At the transition-state theory on r²SCAN+rVV10 level, bis(acetylacetonato)dioxomolybdenum adsorbed on Si(100)-(2×1), with one H on each dimer atom (2.36 nm² cell) (remark: not checked against measurements) shows an activation energy for molecular desorption from the Arrhenius equation at 250 °C of 0.68 eV, a log10 of the prefactor of molecular desorption in s⁻¹ at 250 °C of 17.8, a log10(k_des/s⁻¹) for molecular desorption at 150 °C of 9.7, a log10(k_des/s⁻¹) for molecular desorption at 250 °C of 11.3, a log10(k_des/s⁻¹) for molecular desorption at 350 °C of 12.3 and a log10(k_des/s⁻¹) for molecular desorption at 450 °C of 13.0. At the transition-state theory on rev-vdW-DF2//r²SCAN+rVV10 level, GaCl3 adsorbed on a full inhibitor layer of (dimethylamino)trimethylsilane (bound by SiMe3(NMe2) + H* → SiC3H9* + C2H7N; 2.8 per nm²) on amorphous SiO2 with 4.1 OH per nm² (1.45 nm² cell) (remark: not checked against measurements; one patch of a glass that a learned potential made; the slab has a lower form; with estimated vibrations) shows an activation energy for molecular desorption from the Arrhenius equation at 250 °C of 0.56 eV, a log10(k_des/s⁻¹) for molecular desorption at 150 °C of 11.4 and a log10(k_des/s⁻¹) for molecular desorption at 250 °C of 12.7. At the transition-state theory on rev-vdW-DF2//r²SCAN+rVV10 level, ZrCl4 adsorbed on a full inhibitor layer of butanethiol (bound by BuSH + OH* → C4H9S* + H2O; 3.3 per nm²) on amorphous HfO₂ with 6.7 OH/nm² (supercell area of 1.19 nm²) (remark: not checked against measurements; one patch of a glass that a learned potential made; with estimated vibrations) shows an activation energy for molecular desorption from the Arrhenius equation at 250 °C of 1.29 eV, a log10(k_des/s⁻¹) for molecular desorption at 150 °C of 3.7, a log10(k_des/s⁻¹) for molecular desorption at 250 °C of 6.6 and a log10(k_des/s⁻¹) for molecular desorption at 350 °C of 8.6. At the transition-state theory on r²SCAN+rVV10 level, RuO4 adsorbed on a full inhibitor layer of benzaldehyde (bound by benzaldehyde → benzaldehyde*; 2.2 per nm²) on TiN (100), bare (supercell area of 1.78 nm²) (remark: not checked against measurements; with estimated vibrations) shows an activation energy for molecular desorption from the Arrhenius equation at 250 °C of 6.32 eV, a log10 of the prefactor of molecular desorption in s⁻¹ at 250 °C of 17.8, a log10(k_des/s⁻¹) for molecular desorption at 150 °C of -57.5, a log10(k_des/s⁻¹) for molecular desorption at 250 °C of -43.1 and a log10(k_des/s⁻¹) for molecular desorption at 350 °C of -33.3. At the transition-state theory on optB88-vdW//r²SCAN+rVV10 level, HfCl4 adsorbed on a full inhibitor layer of phenol (bound by phenol → C6H5O* + ½ H2; 2.7 per nm²), less one molecule per cell, on clean tungsten (110) surface (supercell area of 1.48 nm²) (remark: not checked against measurements; with estimated vibrations) shows an activation energy for molecular desorption from the Arrhenius equation at 250 °C of 2.20 eV, a log10(k_des/s⁻¹) for molecular desorption at 150 °C of -8.0, a log10(k_des/s⁻¹) for molecular desorption at 250 °C of -2.9 and a log10(k_des/s⁻¹) for molecular desorption at 350 °C of 0.5. At the transition-state theory on HSE06-D3(BJ)//r²SCAN+rVV10 level, bis(ethylcyclopentadienyl)ruthenium adsorbed on a full inhibitor layer of aniline (bound by aniline + OH* → C6H6N* + H2O; 2.7 per nm²), less one molecule per cell, on model native oxide of Mo: a-MoO₃, 4.1 OH nm⁻² (supercell area of 1.46 nm²) (remark: not checked against measurements; one patch of a glass that a learned potential made; with estimated vibrations) shows an activation energy for molecular desorption from the Arrhenius equation at 250 °C of 0.98 eV, a log10(k_des/s⁻¹) for molecular desorption at 150 °C of 6.6, a log10(k_des/s⁻¹) for molecular desorption at 250 °C of 8.8 and a log10(k_des/s⁻¹) for molecular desorption at 350 °C of 10.3. According to transition-state theory on r²SCAN+rVV10, MoCl5 adsorbed on bare Cu(100) (1.01 nm² cell) has an activation energy for molecular desorption from the Arrhenius equation at 250 °C of 4.34 eV, a log10 of the prefactor of molecular desorption in s⁻¹ at 250 °C of 17.5, a log10(k_des/s⁻¹) for molecular desorption at 150 °C of -34.2, a log10(k_des/s⁻¹) for molecular desorption at 250 °C of -24.3, a log10(k_des/s⁻¹) for molecular desorption at 350 °C of -17.6 and a log10(k_des/s⁻¹) for molecular desorption at 450 °C of -12.8. At the transition-state theory on ωB97M-V//r²SCAN+rVV10 level, bis(ethylcyclopentadienyl)ruthenium adsorbed on a full inhibitor layer of phenol (bound by phenol → C6H5O* + H*; 1.7 per nm²), less one molecule per cell, on amorphous Si3N4 with 4.3 NH2 and 4.3 NH per nm² (1.16 nm² cell) (remark: not checked against measurements; one patch of a glass that a learned potential made; the slab has a lower form; with estimated vibrations) shows an activation energy for molecular desorption from the Arrhenius equation at 250 °C of 1.25 eV, a log10(k_des/s⁻¹) for molecular desorption at 150 °C of 3.4, a log10(k_des/s⁻¹) for molecular desorption at 250 °C of 6.2 and a log10(k_des/s⁻¹) for molecular desorption at 350 °C of 8.1.